Calculated properties

## Sr3Au4Al2 (C2/m)
DFT-r2SCAN results
L* (CIELAB colour): 80
CIE 1976 a* coordinate: 2
CIE 1976 b* coordinate: 3
C*ab: 4

## Sc5Zn4Ga (P4/mmm)
DFT-r2SCAN results
L* (CIELAB colour): 77
CIE 1976 a* coordinate: 1
CIE 1976 b* coordinate: 3
C*ab: 4

## ordered Cr2Sn0.5Ge0.5N (P-6m2)
DFT-r2SCAN results
L* (CIELAB colour): 77
CIE 1976 a* coordinate: 2
CIE 1976 b* coordinate: 4
C*ab: 4

## BaAlGe (P63/mmc)
DFT-r2SCAN results
L* (CIELAB colour): 70
CIE 1976 a* coordinate: -2
CIE 1976 b* coordinate: 7
C*ab: 7